Crystal; Case; Functional; Mean O–Ru anchoring bond length, pre-kick [Å]; net Bader charge of the kicked oxygen atom prior to recoil [e]; Mean Bader charge on the bonded Ru neighbors before the kick [e]
ruthenium (10-10) (clean starting surface, added oxygen coverage 6.5 nm⁻²); recoil ejection of O from the surface, PKA: outermost O with 3 O–Ru bonds to the surface, direction: outward normal, cell: 0.92 nm², temperature: 0 K; r2SCAN meta-GGA; 2.02; -0.79; 0.40